Task: estimate the rev-vdW-DF2 result for SiH3CH3 on the Si-terminated (10-12) surface of NbSi2 precovered with 16.3 F/nm² (A = 1.53 nm²) (remark: the surface itself rearranges; it may split as it lands; the layer has a lower arrangement that the search missed; may include a further rebuilding of the surface).
Answer: C-H bond length within the adsorbate 1.10 Å, C-Si bond length within the adsorbate 1.87 Å and longest Si-H bond length within the adsorbate 1.50 Å

Q: What does rev-vdW-DF2 give for CH3-precovered (8.6 nm⁻²), Al-terminated Al3Ti(110) with adsorbed CH4 (A = 1.4 nm²) (remark: the surface itself rearranges; the layer rearranges into a lower form than its reference; an adsorbed state may be short-lived; the layer has a lower arrangement that the search missed; the layer is metastable)?
A: The C-H bond length within the adsorbate is 1.10 Å.